Computed values

2H-WSe₂ (space group P6₃/mmc, No. 194), complex formed by Se-site P and Se-site O, 2H polytype, at the measured lattice, charge -1 | DFT-r2SCAN | Bader charge of W (mean over 3 atoms 1.8 Å from the defect's centre): 1.24 e | Bader charge of Se (mean over 6 atoms 3.5 Å from the defect's centre): -0.56 e | Bader charge of Se (mean over 6 atoms 3.8 Å from the defect's centre): -0.57 e
adsorbate-free W(110), surface W atom (bonded to 10 W, and to Cl of the adsorbate; level with the adsorbate-free surface's top heavy atom; one of 8 alike) beside the adsorbed product of the step MoCl4* → MoCl3* + Cl* (earlier: MoCl5 dissociates at its bond to Cl), coverage 0.88 per nm² | r2SCAN on r2SCAN+rVV10 geometries (remark: the product may have lower forms) | Bader charge of W (ground state): 0.10 e | Bader charge of W (with the core hole, counting its charge): -0.45 e | range of the initial-state W 4f7/2 shifts over the like atoms (highest less lowest): 0.23 eV
one W atom on free-standing monolayer 1H-MoS2 with three empty S columns about one ring, where it lands | r2SCAN+rVV10 | Bader charge of W: 0.24 e | Hirshfeld moment of W: 0.00 μB | net spin moment: 0 μB | shortest W-Mo distance: 2.42 Å | shortest W-S distance: 2.57 Å
one W atom on free-standing graphene with a 21.8° tilt boundary of pentagons and heptagons, where it lands | r2SCAN+rVV10 | Bader charge of W: 0.64 e | shortest W-C distance: 2.25 Å
adsorbate-free Co(0001), W atom (in C5O5W; bonded to 5 C, and to 3 Co of the surface) of reacted W(CO)6 (split into C5O5W (on Co) and CO (on Co)), coverage 1.19 per nm² | r2SCAN on r2SCAN+rVV10 geometries (remark: other products may be lower) | Bader charge of W (ground state): 1.36 e | Bader charge of W (with the core hole, counting its charge): 0.98 e | adsorbate's gain of Bader electrons with the core hole (which overstates the charge transfer): 1.04
isolated W atom on suspended defect-free single-layer 2H-WSe₂, strained 4% biaxially in tension, where it lands | r2SCAN+rVV10 | Bader charge of W: 0.46 e | Hirshfeld moment of W: 4.08 μB | net spin moment: 6 μB | shortest W-Se distance: 2.56 Å | shortest W-W distance: 3.04 Å
InGaZnO4 (space group P2/m), W on In's site next to a vacancy of Zn, Ga and Zn ordered in rows, charge +1, on the In site with 6 O at 2.17 to 2.23 Å, atom: W with 7 O at 1.82 to 2.39 Å, part of the defect | DFT-r2SCAN | Bader charge of W (ground state): 3.00 e
CoSi₂ (space group Fm3̄m, No. 225), W diffusion by exchange with a vacancy, on Co's site, paired with a vacancy of Co | DFT-r2SCAN | Bader charge of W (at the transition state): 0.22 e | magnetic moment of W (at the transition state): 0.03 μB | relaxation volume (at the transition state): 13.0 Å³ | shortest W-Si distance (at the transition state): 2.41 Å | shortest W-Co distance (at the transition state): 2.69 Å